Computed values

Crystal & Space group & System & Method & Remark & top zone-centre optical mode [1/cm] \\
\hline
tetragonal Cu8Ga & I4/mmm, no. 139 & keeping the Pd8Ga lattice & PET-OMat-S (machine-learned potential) & without LO-TO splitting & 120 \\
rhombohedral HgIn4As4S & R3m, no. 160 & - & r²SCAN & without LO-TO splitting & 308 \\
cubic TiTaCr4 & F-43m, no. 216 & - & MACE-MPA-0 (machine-learned potential) & without LO-TO splitting & 305 \\
cubic LiHfIrGe & F-43m, no. 216 & - & GGA-PBEsol & without LO-TO splitting & 406 \\
AlC2 & P6/mmm & on the lattice of AlB2 & r²SCAN & without LO-TO splitting & 342 \\
rhombohedral Sn2SeS3 & R-3m, no. 166 & - & GGA-PBEsol & without LO-TO splitting & 307 \\
LaCuAl2Ga & I4mm & - & HSE & without LO-TO splitting & 285 \\
ScInAl2O6 & P-3m1 & - & GGA-PBEsol & without LO-TO splitting & 773 \\